Computed values

| Compound | Symmetry | System | Functional | Ground-state q_Bader(Cd) [e] | Defect-induced change in the Bader charge on cadmium [e] |
|---|---|---|---|---|---|
| zinc blende CdTe | F-43m, No. 216 | substitutional Sc on the Cd site (Sc_Cd), charge +1, atom: Cd with 4 Te at 2.82 to 2.90 Å, 4.7 Å from the defect | r2SCAN meta-GGA | 0.60 | 0.00 |